Computed values

crystal  space group  method  result
tetragonal La2Ir3AgSb4  P-4m2, tetragonal  r2SCAN  density of states at the Fermi level with spin-orbit coupling 0.45 per eV per atom
tetragonal Ba2IrInN  P4/mmm, tetragonal  r2SCAN+rVV10  density of states at the Fermi level with spin-orbit coupling 0.52 per eV per atom
Mg2IrIn3  P63/mmc  r2SCAN  density of states at the Fermi level with spin-orbit coupling 0.41 per eV per atom
monoclinic ScHf5P6  C2/m, monoclinic  r2SCAN  density of states at the Fermi level with spin-orbit coupling 0.37 per eV per atom; spin-orbit-corrected cohesive energy E_coh 5.97 eV per atom
monoclinic PdAg4Au  C2/m, monoclinic  r2SCAN  density of states at the Fermi level with spin-orbit coupling 0.26 per eV per atom
monoclinic Ti2Pt3Zn  C2/m, monoclinic  r2SCAN  density of states at the Fermi level with spin-orbit coupling 0.39 per eV per atom; spin-orbit-corrected cohesive energy E_coh 5.27 eV per atom
Pt6AlGe  I-42m  r2SCAN  density of states at the Fermi level with spin-orbit coupling 0.56 per eV per atom
antiperovskite Mn3IrN  -  r2SCAN  density of states at the Fermi level with spin-orbit coupling 0.32 per eV per atom; spin-orbit-corrected cohesive energy E_coh 4.67 eV per atom